First-principles data

Boltzmann equation in PET-MAD, on a structure that the potential relaxed and DFT didn't gives HfO<sub>2</sub> [I4<sub>1</sub>/amd] (temperature: 300) a mean lattice thermal conductivity κ<sub>L</sub> at 300 K (BTE, machine learning potential) of 13.24 W/(m K), a BTE-calculated κ<sub>latt</sub> in the direction of easiest heat flow at 300 K (ML interatomic potential) of 16.06 W/(m K), a smallest eigenvalue of κ<sub>lat</sub> (ML potential, phonon BTE, T = 300 K) of 7.58 W/(m K), a MLIP-based Boltzmann-transport lattice thermal conductivity anisotropy (highest/lowest direction) at 300 K of 2.12, a directionally averaged lattice thermal conductivity κ<sub>L</sub> of the isotopically pure crystal at 300 K from the phonon BTE with an ML potential of 13.28 W/(m K) and a mean relative phonon linewidth at 300 K (BTE, machine-learning potential) of 1.65 %. In experiments on HfO2 (monoclinic, P21/c), the thermal conductivity is 1.14 W/(m K).
r2SCAN gives Ba<sub>4</sub>Al<sub>6</sub>O<sub>13</sub> [I-43m] a crystal density of 3.77 g cm⁻³, a decomposition energy (negative if stable) of 27 meV/atom and a cohesive energy E<sub>c</sub> of 6.16 eV per atom.